First-principles data

CuAl5 [P-3m1], -4.5% uniaxial strain along [0001], other dimensions held | EAM (force field) | lowest zone-centre optic mode frequency (negative when imaginary): 29.68 cm-1
ordered In0.5Ga0.5N [P-4m2] | DFT-PBEsol | lowest zone-centre optic mode frequency (negative when imaginary): 137.8 cm-1
MgCd2ZnO4 [P3m1] | SevenNet-0+D3(BJ) (machine-learned potential) | lowest zone-centre optic mode frequency (negative when imaginary): 40.93 cm-1
CdCl2-type NiCl2 | rev-vdW-DF2 | lowest zone-centre optic mode frequency (negative when imaginary): 167.9 cm-1
SnZnSeTe [P3m1] | SevenNet-l3i5 (machine-learned potential) | lowest zone-centre optic mode frequency (negative when imaginary): 20.15 cm-1
WMoS2Se2 [P-6m2], at 8 GPa | PBE+D3(BJ) | lowest zone-centre optic mode frequency (negative when imaginary): 52.09 cm-1
GaN, +1.5% biaxial strain in the (11-20) plane | DFT-PBEsol | lowest zone-centre optic mode frequency (negative when imaginary): 151.7 cm-1
Cd3Be3SSe5 [P3m1] | PET-OMAD-S (machine-learned potential) | lowest zone-centre optic mode frequency (negative when imaginary): 22.54 cm-1